With HSE12, we obtain for GaNi5P (P4/mmm, No. 123) (under biaxial strain of +0.8% in the (100) plane) a calculated band gap of 0.00 eV.

Calculations on GaVZn (P63/mmc, No. 194) (P = 3 GPa) with HSE yield a calculated band gap of 0.00 eV.

Experimentally, unstrained P (black phosphorus) has a band gap of 0.3 eV (layered). With HSE06+D3(BJ), we obtain for A7 phosphorus (under biaxial strain of -3% in the (0001) plane) a calculated band gap of 0.00 eV.

Calculations on CoNi4Pd (C2/m, No. 12) (uniaxial strain ε = +3% along [100]) with HSE yield a calculated band gap of 0.00 eV.